[r²SCAN] K2HgCdF6 in P21/c: electric field gradient Vzz at K = -1.13 ×10²¹ V/m², ηQ(K) = 0.09, K quadrupolar coupling magnitude = 1.65 MHz, position of the highest-frequency peak in the potassium NQR spectrum = 0.827 MHz, electric field gradient Vzz at Cd = -0.76 ×10²¹ V/m², ηQ(Cd) = 0.93
[r²SCAN] LaNiRhSnAs in P4/nmm: real dielectric function ε1(633 nm) = 0.18, imaginary permittivity ε″ at 633 nm = 12